{"compound": "MnGaGe", "space_group": "P4/nmm", "system": "Cu substituting for Ge, 1 in 8", "method": "WC", "remark": "doubtful: it includes the strain energy of another functional's geometry", "substitution energy [eV]": 0.09}
{"compound": "Ir2AuZn3", "space_group": "No. 123", "system": "aluminum atom occupying a zinc lattice site (Al_Zn) (next to 4 Au, 4 Ir and 6 Zn), 1 in 12", "method": "r2SCAN+SOC", "remark": "doubtful: it includes the strain energy of another functional's geometry", "substitution energy [eV]": -1.26}
{"compound": "Pd7Ge", "space_group": "No. 225", "system": "gallium atom occupying a germanium lattice site (Ga_Ge), 1 in 4", "method": "r2SCAN", "substitution energy [eV]": -0.47}
{"compound": "WAl5", "space_group": "No. 182", "system": "iridium atom occupying a tungsten lattice site (Ir_W), 1 in 8", "method": "r2SCAN-L", "remark": "doubtful: it includes the strain energy of another functional's geometry", "substitution energy [eV]": -0.75}
{"compound": "CdCN2", "space_group": "R-3m", "system": "Ge substituting for C, 1 in 16", "method": "PET-OMat-S (machine-learned potential)", "substitution energy [eV]": 3.12}
{"compound": "Sr2SnO4", "space_group": "Cmce", "system": "Rh substituting for Sn, 1 in 4", "method": "optPBE-vdW", "remark": "doubtful: it includes the strain energy of another functional's geometry", "substitution energy [eV]": 3.01}
{"compound": "monoclinic indium vanadate", "space_group": "No. 12", "system": "copper atom occupying an indium lattice site (Cu_In) (site 1 of 2), 1 in 4", "method": "r2SCAN+D3(BJ)", "substitution energy [eV]": 4.32}
{"compound": "NaCd4As3", "space_group": "No. 166", "system": "indium atom occupying a cadmium lattice site (In_Cd) (4-fold site), 1 in 16", "method": "HSE06", "substitution energy [eV]": 0.42}
{"compound": "ScHf3Al8", "space_group": "P3m1", "system": "Sn substituting for Al (site 3 of 4), 1 in 24", "method": "r2SCAN", "substitution energy [eV]": 1.01}
{"compound": "CaGa4O7", "space_group": "No. 15", "system": "rhodium atom occupying a gallium lattice site (Rh_Ga) (site 2 of 2), 1 in 8", "method": "HSE06", "remark": "doubtful: it includes the strain energy of another functional's geometry", "substitution energy [eV]": 5.19}
{"compound": "delafossite copper indium oxide", "system": "iridium atom occupying a copper lattice site (Ir_Cu), 1 in 13", "method": "AM05", "remark": "doubtful: it includes the strain energy of another functional's geometry", "substitution energy [eV]": 3.15}
{"compound": "Ca3Pd4Sn2", "space_group": "C2/m", "system": "Ga substituting for Sn, 1 in 8", "method": "GAM", "remark": "doubtful: it includes the strain energy of another functional's geometry", "substitution energy [eV]": 0.08}